DFT results

According to HSE06 hybrid DFT, Nb2LiNaO6 (R3) (remark: doubtful: it includes the strain energy of another functional's geometry) has an energy of mixing from LiNbO3 and NaNbO3 in the R-3 structure of 9.250 meV/atom.